Computed values

missing O atom with F added, near the boundary of amorphous HfO<sub>2</sub> on amorphous Al<sub>2</sub>O<sub>3</sub>, depth in a-Al<sub>2</sub>O<sub>3</sub> = 0.1 Å, relative to interface 1
functional: HISS
remark: one site in one model; shallow levels aren't counted
stable charge across the gap of amorphous HfO2: 1 e